| formula | space group | system | method | remark | result |
|---|---|---|---|---|---|
| gas-phase reaction Sn(iPr)(NMe2)3 + NH3 → Sn(NH2)(NMe2)3 + C3H8 | - | - | ωB97M(2)//PBE0-D3(BJ) | not checked against measurements; the barrier from the reactants' complex may be much higher | single-step enthalpy of the transition state relative to separated reactants at 298 K 171.4 kJ mol⁻¹ |
| wurtzite AlN | P63mc | Hf on Al's site, in its lowest form at each charge | r²SCAN | not checked against measurements | donor level (1+/0) above E<sub>v</sub> 4.32 eV; pressure coefficient of the (+1/0) transition level relative to the valence band maximum 10 meV/GPa; pressure coefficient of E<sub>C</sub> − ε(+1/0) 32 meV/GPa |
| fragmentation of adsorbed Al(CH<sub>3</sub>)Cl into AlCl and CH<sub>3</sub> adspecies on Al-terminated RuAl(100) | - | - | harmonic transition-state theory on rev-vdW-DF2 | this method missed its lab check on barriers | log10 of the forward rate constant in s⁻¹ at 200 °C 6.0; log10 of the forward rate constant in s⁻¹ at 300 °C 7.2; log10 of the forward rate constant in s⁻¹ at 400 °C 8.0; log10 of the reverse rate coefficient in s⁻¹ per surface site at 300 °C, for unit coverages of the reacting species 9.5 |
| gaseous TiF3(OH)⁺ | - | doublet, cation of: trifluoro(hydroxo)titanium | ωB97X-D3(BJ) | - | ZPVE 0.496 eV; min. harmonic vib. freq. 52 cm-1; maximum harmonic vibrational wavenumber 3600 cm-1 |
| gas-phase dissociative electron attachment e⁻ + EtCOMe → CH3CO + C2H5⁻ | - | parent molecule: 2-butanone | ωB97M-V//ωB97X-D3(BJ) | not checked against measurements | 0 K thermochemical threshold energy 3.77 eV |
| gaseous Ru(allyl)⁺ | - | triplet, cation of: (allyl)ruthenium | ωB97X-D3(BJ) | - | ZPVE 1.935 eV |
| Hf<sub>0.5</sub>Zr<sub>0.5</sub>O<sub>2</sub>:Ce (Pca2₁, Ce on 6.25% of cation sites) | - | (111) film at -2% biaxial strain, one quasi-random Hf15Zr15Ce2O64 cell | r²SCAN | not checked against measurements | tr(ε^S)/3 (static, relative) 23.8; static relative permittivity ε<sub>r</sub> along the film normal at constant strain 25.4; mean optical dielectric constant 5.02; ε<sub>11</sub>^S (static, a = long axis) 20.5; ε<sub>22</sub>^S (static) 25.2; static dielectric constant parallel to the polarization axis c at constant strain 25.6 |
| fourth transition state in the aqueous cleavage of the Si-N bond of Si(NH2)2F-NHSiH3 (a cluster model of silicon nitride) by HCl | - | 3 further explicit waters, etchant at 1 mol/L, its parts already together, associative path; at this point: Si-Cl forms | ωB97M-V/SMD//B3LYP-D4 | - | bond order (Wiberg) of the Si–N linkage to the departing fragment 0.42; IAO charge on the central Si atom 1.76 e; IAO atomic charge on the departing N atom -0.94 e; WBI of the forming Si–Cl bond 0.26 |